| Crystal | Space group | Case | Functional | Remark | Resistivity from phonons at 300 K (in the basal plane) [μΩ cm] | Resistivity from phonons at 300 K (along c) [μΩ cm] | Electron-phonon coupling constant λ | Electrons' mean free path at 300 K [nm] |
|---|---|---|---|---|---|---|---|---|
| Zr$_{3}$CN$_{2}$ | P-3m1, No. 164 | - | r2SCAN | - | 15.52 | 15.88 | 0.654 | 6.016 |
| Sr$_{2}$PdCuN | P4/mmm, No. 123 | - | PBEsol | doubtful | 81.34 | 32.54 | 0.207 | 8.410 |
| SrAuZnSi$_{2}$ | I-4m2, No. 119 | - | r2SCAN | - | 16.08 | 20.18 | 0.365 | 11.38 |
| Lu2SbTe | R3m | on the lattice of Y2SbTe | r2SCAN | - | 93.89 | 568.9 | 0.905 | 2.150 |
| SrMg$_{2}$Si$_{2}$ | I4/mmm, No. 139 | in the unit cell of BaMg$_{2}$Si$_{2}$ | PBEsol | - | 44.86 | 36.52 | 0.349 | 8.347 |
| Ti6AlSb2 | P-62m | on the lattice of Ti6SnSb2 | PBEsol | doubtful | 147.4 | 34.53 | 0.193 | 5.129 |
| molybdenum monoarsenide | P-6m2, No. 187 | -2% uniaxial strain parallel to [0001] | PBEsol | - | 14.57 | 10.62 | 0.245 | 9.477 |
| Rh$_{4}$TiAl$_{5}$ | P4/mmm, No. 123 | in the unit cell of Rh$_{4}$CuAl$_{5}$ | PBEsol | - | 13.05 | 20.48 | 0.177 | 19.19 |
| W2IrRh | I4/mmm | - | r2SCAN | - | 7.799 | 8.354 | 0.358 | 12.53 |
| Ta$_{2}$V$_{3}$Mo | R-3m, No. 166 | - | r2SCAN | - | 15.57 | 12.55 | 0.128 | 18.06 |
| La$_{2}$PdAl$_{6}$ | P-3m1, No. 164 | - | r2SCAN | - | 67.21 | 89.89 | 0.651 | 3.086 |
| TaPdZn$_{2}$ | P4/mmm, No. 123 | - | r2SCAN | - | 13.35 | 18.47 | 0.382 | 9.460 |